{"compound": "In6Ga2NAs7", "space_group": "P1", "method": "r²SCAN", "avg. NN distance (In) [Å]": 2.494}